Computed values

TiSi2 [Fddd], 0.2 at.% excess Ti, with a the shortest axis and c the longest | RPBE + dilute-defect thermodynamics (remark: the same calculation in r2SCAN missed its lab check on diffusion in compounds) | effective diffusion activation energy along [100] at 300 °C, Si vacancy mechanism, sum of formation and migration energies: 1.99 eV | effective diffusion activation energy along [100] at 300 °C, Ti vacancy mechanism, sum of formation and migration energies: 7.41 eV | apparent activation energy of a-axis diffusion by the Si interstitial mechanism at 300 °C, including defect formation and migration: 3.14 eV | apparent activation energy of a-axis diffusion by the Ti interstitial mechanism at 300 °C, including defect formation and migration: 3.12 eV
Pt2 Si1 [I4/mmm], off-stoichiometric, +0.2 at.% Pt | RPBE + dilute-defect thermodynamics (remark: the same calculation in r2SCAN missed its lab check on diffusion in compounds; a lower path may exist) | effective E$_a$ of diffusion by the Si vacancy mechanism at 300 °C, basal plane, sum of formation and migration energies: 2.71 eV | Arrhenius activation energy of D$_{⊥c}$ for the Pt antisite-vacancy pair at 300 °C, including defect formation and migration: 3.30 eV | Arrhenius activation energy of D$_{⊥c}$ for the Si antisite-vacancy pair at 300 °C, including defect formation and migration: 6.04 eV